First-principles data

tetragonal CsRbMnHgF₆ [P4₂/mmc] | PBE+U | largest local magnetic moment (spin contribution) 4.685 μ_B | ΔE relative to the F4̄3m configuration -0.947 meV atom⁻¹
cubic La₂NiSnO₆ [Fm3̄m], at 10 GPa | PBE | largest local magnetic moment (spin contribution) 1.539 μ_B
tetragonal Cu₂FeF₆ [P4₂/mnm] | r2SCAN | largest local magnetic moment (spin contribution) 4.170 μ_B
trigonal MgCo₇O₈ [P3m1] | PBE (remark: not the ground state) | largest local magnetic moment (spin contribution) 2.547 μ_B